1. L12 YPt3 (Pm-3m): r²SCAN phonon-limited resistivity at 300 K along the most conductive direction (r2SCAN) 14.44 μΩ-cm, ρ_max/ρ_min over crystal directions in r2SCAN 1.00, phonon-limited resistivity at 77 K from the Ziman formula (r2SCAN) 2.85 μΩ-cm, temperature coefficient of the phonon-limited resistivity at 300 K in r2SCAN 0.347 % per K, r2SCAN Drude scattering time τ at 300 K 13.4 fs, r2SCAN plasma frequency 5.04 eV
2. tetragonal Zr6CN2 (P42/mnm): r²SCAN width of the energy window where the principal components of Re ε differ in sign 0.00 eV, CIELAB chroma C*ab 5, lightness in CIE L*a*b* colour space 71, a* (+ red, − green) 1, b* 5, smallest principal plasma frequency ħω_p 2.86 eV
3. LiCd2InTe4 (I-42m): AMSET without the carriers' screening of phonons (r²SCAN's bands fitted to HSE06's, with spin-orbit coupling) fraction of electron scattering due to polar phonons in the pure crystal at 600 K 96 %, thermoelectric power factor (PF) anisotropy ratio, best/worst axis, with electron doping optimised for the best axis (AMSET, T = 600 K) 1.2, AMSET power factor at 600 K and optimal electron doping along the most favourable axis 3.9 μW/(cm K²), electrical conductivity σ calculated with AMSET for 10¹⁹ cm⁻³ electron doping at 600 K 126 S/cm, μe (n = 10¹⁹ cm⁻³, 600 K, AMSET) 79 cm2/V·s
4. LaBO3 (Pnma), temperature: 150: HSE κL along the highest-κL direction (BTE, HSE06, 150 K) 6.86 W/(m·K), direction-averaged LTC in the isotopically pure limit at 150 K (phonon BTE at the HSE06 level) 6.75 W/(m·K), HSE06-BTE ratio of four-phonon to total scattering for heat-conducting modes at T = 150 K 4.3 %, cutoff MFP giving half of the total lattice thermal conductivity at 150 K by the BTE with the HSE06 hybrid functional 41.4 nm, lattice thermal conductivity along the a axis at 150 K from the Boltzmann transport equation with HSE06 6.86 W/(m·K), bb component of the lattice thermal conductivity tensor at 150 K (BTE with HSE06 force constants) 6.30 W/(m·K)
5. Ba3Ti3O8 (C2/m): r²SCAN D_calc 5.80 g/cm3, energy relative to the most stable decomposition products 29 meV atom⁻¹, cohesive energy per atom 6.29 eV atom⁻¹, DOS at the Fermi level 0.19 per eV per atom
6. orthorhombic In2Ga3As3S3 (Pmm2): HSE ω_max(Γ) in HSE06 without LO-TO splitting 380 1/cm, band strength A of the most intense infrared absorption with the HSE06 hybrid functional 907 km/mol per formula unit, volume-normalized sum of all IR mode intensities calculated with HSE06 11.31 km/mol per Å³, fraction of the total IR intensity in the strongest line (HSE06) 29 %, HSE06 frequency of the most intense IR mode 268 1/cm
7. monoclinic Rb2Sb3Te6 (C2/m): r²SCAN r2SCAN plasma frequency 1.88 eV, electrical resistivity of a square nanowire 8 nm wide at 300 K (r2SCAN) 108.2 μΩ-cm, phonon-limited resistivity at 77 K from the Ziman formula (r2SCAN) 25.71 μΩ-cm, r2SCAN Drude scattering time τ at 300 K 12.0 fs, temperature coefficient of the phonon-limited resistivity at 300 K in r2SCAN 0.340 % per K, ρ_max/ρ_min over crystal directions in r2SCAN 23.65
8. chalcopyrite copper gallium disulfide: self-consistent phonons (a learned potential corrected by r²SCAN, on DFT's structure as the potential relaxed it when warm) SCPH stabilisation temperature with a machine-learned force field corrected to the r2SCAN level 0.0 K, SCPH anharmonicity σ at T = 300 K excluding zero-point fluctuations (interatomic potential corrected to the r2SCAN level) 0.24, static ω of the softest cell-doubling phonon (T = 300 K, SCPH, r²SCAN-corrected ML potential) 68 1/cm, static-limit frequency of the softest q = 0 optical phonon at 300 K from SCPH with a machine-learned force field corrected to r²SCAN 79 1/cm, static ω of the lowest optical phonon at Γ (if polar, T = 300 K, SCPH, r²SCAN-corrected ML potential) 79 1/cm, lowest static mode wavenumber in the superlattice at 300 K from SCPH using an r2SCAN-corrected machine-learned force field 47 1/cm
9. cubic InTi4S8 (F-43m): r²SCAN cell volume per atom 20.3 A^3/atom
10. PdSbSe (P213): Eliashberg theory (on r²SCAN's linear response, with PBEsol's spin-orbit correction) λ⟨ω²⟩ 119 meV², logarithmic average phonon frequency ω_log in r2SCAN, including any spin-orbit correction 14.3 meV
11. orthorhombic MnFe5Co6 (Immm): r²SCAN maximum magnetic moment on an individual atom 3.39 Bohr magnetons, μ_0M_s 2.42 T, absolute value of the spin polarization at EF 45 %, energy of the lowest non-ferromagnetic order relative to the ferromagnetic state 127 meV per magnetic atom
12. Sc2SiS (I41/amd): Meep, on r²SCAN ER of the wire-grid polarizer (WGP) at 193 nm 23.8 dB, 193 nm transmittance as a wire-grid polarizer 28 %